Computed values

| Formula | System | Theory | ²⁷Al quadrupolar coupling constant [MHz] | Voronoi spin population of the atom [electrons] |
|---|---|---|---|---|
| AlN (aluminum nitride) | complex of a nitrogen-site vacancy and silicon at the aluminum position, charge -3, spin 1/2, about Cs symmetry, nucleus: Al with 3 N at 1.91 to 1.93 Å and 1 Si at 2.33 Å, 2.33 Å from the atom with the most spin, mean of 2 alike | r²SCAN on HSE06 geometries | -7.25 | 0.099 |